Computed values

H-covered Ge(110) with one adatom bound to each topmost Ge, etch step (*Ge)(*GeH)2GeH + H2O(g) + H2O(g) → (*Ge)(*GeH)2Ge(OH) + H2(g) + H2O(g) (H2O replacing H, with a second H2O as the proton's relay), 1.36 nm² cell / r2SCAN+rVV10 / Ge-O distance at the transition state (a bond that the reaction forms): 1.96 Å / O-H distance at the transition state (a bond that the reaction forms): 1.17 Å / H-H distance at the transition state (a bond that the reaction forms): 1.07 Å / O-H distance at the transition state (a bond that the reaction breaks, shorter of two): 1.17 Å / O-H distance at the transition state (a bond that the reaction breaks, longer of two): 1.24 Å / Ge-H distance at the transition state (a bond that the reaction breaks): 1.84 Å
H-covered Si(111) with one adatom bound to each topmost Si, etch step (*Si)GeH2F + H2O(g) → *SiH + GeH2F(OH)(g) (H2O breaking the last Ge-Si back bond), 1.15 nm² cell / r2SCAN+rVV10 / Ge-O distance at the transition state (a bond that the reaction forms): 1.93 Å / Si-H distance at the transition state (a bond that the reaction forms): 2.00 Å / O-H distance at the transition state (a bond that the reaction breaks): 1.11 Å / Ge-Si distance at the transition state (a bond that the reaction breaks): 3.13 Å / lower bound on the transition state's imaginary frequency: 469 cm-1